Calculated properties

An O atom (bonded to 1 In, 1 Ga and 1 Zn; 3.14 Å from the defect) at an O vacancy (charge 0; the missing O was bonded to 1 In, 1 Ga and 1 Zn; nearest metals Ga at 1.6 Å, In at 2.4 Å, Zn at 2.5 Å, Zn at 2.8 Å and In at 3.0 Å) in melt-quenched amorphous InGaZnO$_4$ (quench rate 270 K/ps) was studied in r²SCAN (remark: such values missed their lab check; a learned potential made the glass; it may ionize in a larger cell), where its ¹⁷O C_Q equals 3.86 MHz and its quadrupolar asymmetry equals 0.68.